Task: estimate the r2SCAN ΔSCF on r2SCAN+rVV10 geometries result for a C atom (in C6H14N; bonded to H, N and 2 C; one of 2 alike) of the adsorbed product of the step SiH3(NiPr2) → SiH3* + NiPr2* on bare InAs(110) (coverage 0.64 per nm²) (remark: its lab check passed, but had no case like this; the product may have lower forms).
Answer: C 1s binding energy (referenced to the vacuum level of the adsorbate-free surface, calibrated to one measured line) 289.71 eV

Task: estimate the r2SCAN ΔSCF on r2SCAN+rVV10 geometries result for a C atom (bonded to 2 H, C and Si) of intact adsorbed (3-aminopropyl)triethoxysilane on dried a-SiO₂ with strained, exposed Si atoms and 1.4 free OH groups per nm² (θ = 0.69 nm⁻²) (remark: its lab check passed, but had no case like this; one small patch, and a learned potential made the glass; the surface is metastable, as it has a lower form).
Answer: C 1s binding energy (referenced to the vacuum level of the adsorbate-free surface, calibrated to one measured line) 290.19 eV